Calculated properties

[HSE06 hybrid DFT] ScAgGa [P-6m2]: mean density of states in a window of roughly ±0.2 eV centred on EF = 0.469 states/eV per atom, mean Fermi velocity ⟨vF⟩ = 5.734 10⁵ m/s, shear modulus (VRH average) = 52.45 GPa, Young's modulus (Voigt–Reuss–Hill average) = 131.6 GPa, elastic stiffness constant C11 = 190.5 GPa, elastic stiffness constant C12 = 68.42 GPa
[WC] Si₃C [Imm2]: mean density of states in a window of roughly ±0.2 eV centred on EF = 0.128 states/eV per atom